DFT results

r2SCAN+rVV10 predicts that NH₄La(C₂O₄)₂ in P2₁/c, No. 14 has a density-of-states mass of conduction electrons of 6.3 mₑ, a CB effective density of states at 300 K of 4e+20 per cm³, a ΔE to next CB of 0.00 eV, a hole mass of 5.7 mₑ, a hole density-of-states effective mass of 8.5 mₑ and an effective density of states in the valence band at 300 K of 6.2e+20 per cm³.